Compound & Symmetry & System & Functional & Remark & Result \\
\hline
Ba2AlNbO6 (barium aluminum niobate) & Pmc2_1, #26 & - & r²SCAN & - & cell volume per atom 15.7 A^3/atom \\
AuSb16F47 & Cm, #8 & - & optB86b-vdW & - & net magnetic moment μ 0.00 Bohr magnetons per atom \\
CaAl2ThO6(111) surface & Pmc2_1, #26 & - & r²SCAN & - & surface energy σ 1.49 J/m² \\
HfMn2 & P6_3/mmc, #194 & - & r²SCAN & - & mass per unit volume 10.08 g/cc; cohesive energy Ec 4.46 eV/atom; density of states at the Fermi energy 0.491 per eV per atom \\
Cs8Zr4Ti10TaSiAsO35 & P1, #1 & - & r²SCAN & - & mass per unit volume 4.27 g/cc; E_compound − E_competing phases 36 meV per atom; cohesive energy Ec 6.21 eV/atom \\
Cr2FeC2 & Cmcm, #63 & - & r²SCAN & - & shear modulus G 125 GPa; Young's modulus E 311 GPa \\
PaPt8 & I4/mmm & - & r²SCAN & - & calculated VBM–CBM gap 0.00 eV \\
RbNaCaLu4O8 & Cmc21 & - & r²SCAN & - & formation energy from the elements -3.25 eV/atom \\
K3TeF & Pm-3m, #221 & - & r²SCAN+rVV10 & - & mass per unit volume 3.09 g/cc; E_compound − E_competing phases -57 meV per atom; cohesive energy Ec 3.20 eV/atom \\
HfZn & Pm-3m & (221) surface & PBEsol & - & surface energy σ 2.12 J/m² \\
GdZn2RuN16H32Cl8 & P2/m, #10 & - & r²SCAN+rVV10 & the magnetic order is undecided & net magnetic moment μ 0.13 Bohr magnetons per atom \\
Y8AgIn7O24(01-1) surface & P-1, #2 & - & r²SCAN & - & IP 6.21 eV \\